Calculated properties

- Ir3Ni4 intermetallic (I4/mmm): PBEsol+DMFT highest long-lived on-site d-electron moment in the paramagnetic (PM) phase 0.185 μB, largest instantaneous d-shell magnetic moment 1.056 μB, quasiparticle mass renormalization 1.436
- magnesium nickel silicide (MgNi2Si2) (I4/mmm): PBEsol+DMFT highest long-lived on-site d-electron moment in the paramagnetic (PM) phase 0.050 μB, largest instantaneous d-shell magnetic moment 0.955 μB, quasiparticle mass renormalization 1.135
- τ-MnAl (P4/mmm), Ge substituting for Mn, 1 in 16: PBEsol+DMFT highest long-lived on-site d-electron moment in the paramagnetic (PM) phase 2.756 μB, largest instantaneous d-shell magnetic moment 3.092 μB
- chalcopyrite magnesium silicon arsenide, Ru incorporated on the Mg sublattice, substitution level 1/10: PBEsol+DMFT highest long-lived on-site d-electron moment in the paramagnetic (PM) phase 1.316 μB, largest instantaneous d-shell magnetic moment 1.797 μB
- Ni5Cu2Ga intermetallic (I4/mmm), neutral Ni vacancy defect (next to 4 Ga and 8 Ni), supercell of 32 atoms: PBEsol+DMFT highest long-lived on-site d-electron moment in the paramagnetic (PM) phase 0.202 μB, largest instantaneous d-shell magnetic moment 1.018 μB
- Mn2CoZn intermetallic (P4mm): PBEsol+DMFT highest long-lived on-site d-electron moment in the paramagnetic (PM) phase 1.905 μB, largest instantaneous d-shell magnetic moment 2.627 μB
- MnPt5Ni6 intermetallic (Cmmm), (010) surface plane, film 5.6 angstroms in thickness: PBEsol+DMFT highest long-lived on-site d-electron moment in the paramagnetic (PM) phase 3.759 μB, largest instantaneous d-shell magnetic moment 3.888 μB
- Zr4Ir4Fe3Co (P2/m): PBEsol+DMFT highest long-lived on-site d-electron moment in the paramagnetic (PM) phase 1.574 μB, largest instantaneous d-shell magnetic moment 2.267 μB, quasiparticle mass renormalization 2.760
- hafnium zirconium vanadium nitride (HfZr2V2N5) (R-3m), neutral Hf antisite on the Zr site, supercell of 40 atoms: PBEsol+DMFT highest long-lived on-site d-electron moment in the paramagnetic (PM) phase 1.971 μB, largest instantaneous d-shell magnetic moment 2.432 μB
- CrRh2Sn intermetallic (P4/mmm): PBEsol+DMFT highest long-lived on-site d-electron moment in the paramagnetic (PM) phase 3.849 μB, largest instantaneous d-shell magnetic moment 4.020 μB
- iridium nickel silicide (IrNiSi) (P4/nmm), neutral Ir vacancy defect, supercell of 24 atoms: PBEsol+DMFT highest long-lived on-site d-electron moment in the paramagnetic (PM) phase 0.096 μB, largest instantaneous d-shell magnetic moment 0.992 μB
- Mn2Bi3 intermetallic, (0001)-oriented film, approximately 9 Å thick, with Cr on the outermost Mn sites: PBEsol+DMFT highest long-lived on-site d-electron moment in the paramagnetic (PM) phase 4.668 μB, largest instantaneous d-shell magnetic moment 4.708 μB